{"formula": "Co", "sg": "P6₃/mmc, #194", "case": "in shear on (0001) along [1-100], other stresses relaxed", "xc": "PBEsol", "remark": "this method missed its lab check", "ideal shear strength (first peak of the true stress) [GPa]": 7.86, "ratio of the ideal strength to the shear modulus": 0.070}